Computed values

- hexagonal Mn2N (space group No. 194), +3.6% biaxial strain in the (0001) plane: DFT (r2SCAN) lattice constant a 2.700 Å, lattice constant c 8.598 Å, density 7.580 g/cm³, mean distance to the nearest neighbour 1.973 Å, shortest distance from N to its first shell of neighbours 1.973 Å, longest distance from N to its first shell of neighbours 1.973 Å; vs experimental value: unstrained Mn2N (phase not stated): density 6.51 g/cm³ (X-ray); unstrained Mn2N (ζ, hP3, P63/mmc): a = 2.83 Å
- hexagonal CaPtCu4 (space group No. 187): PET-OMAD-S (machine-learned potential) shear modulus (Hill average) 49.50 GPa, Young's modulus (Hill average) 129.8 GPa, elastic constant C11 164.6 GPa, elastic constant C12 76.67 GPa, elastic constant C13 82.60 GPa, elastic constant C33 230.3 GPa
- trigonal Be3HgS3Se (space group No. 156): DFT (PBEsol) volume 17 Å³/atom
- MgZrZn (space group P4/nmm), +3.6% biaxial strain in the (001) plane: HSE12s volume 20 Å³/atom
- monoclinic MgC2 (space group No. 12): hybrid DFT (HSE06) lowest optical phonon at the zone centre (negative if imaginary) 152.8 cm⁻¹
- monoclinic Sn2Si3Ge3 (space group No. 6), -1% uniaxial strain along [001]: DFT (r2SCAN) volume 24 Å³/atom
- CuAl3As2Se2 (space group P-4m2): DFT (r2SCAN) formation energy -0.7 eV/atom
- triclinic Lu3CuO6 (space group No. 2), +3% uniaxial strain along [100]: DFT (PBEsol) lowest optical phonon at the zone centre (negative if imaginary) 64.82 cm⁻¹
- rhombohedral Hf2V3Co (space group No. 166), -1% uniaxial strain along [11-20]: AM05 calculated band gap 0.0 eV
- cubic VInF3 (space group No. 221): hybrid DFT (HSE06) net magnetic moment 0.0 μB/atom
- Hg3STeSe (space group P21): r2SCAN+rVV10 energy of mixing from Hg3SSe2 and Hg3STe2 in the Cmc21 structure 2.170 meV/atom
- Cd3Zn2S4Te (space group R3m): DFT (r2SCAN) volume 25 Å³/atom